Calculated properties

Within r2SCAN+rVV10, rhombohedral CaLaRh (#166) is found to have a states at the Fermi level per eV per atom of its element (Ca 3d) of 0.21, a states at the Fermi level per eV per atom of its element (La 5d) of 0.44, a states at the Fermi level per eV per atom of its element (La 4f) of 0.038 and a states at the Fermi level per eV per atom of its element (Rh 4d) of 0.076. ScSe (P63/mmc) was studied in DFT-r2SCAN, where its states at the Fermi level per eV per atom of its element (Sc 3d) equals 0.46 and its states at the Fermi level per eV per atom of its element (Se 4p) equals 0.028.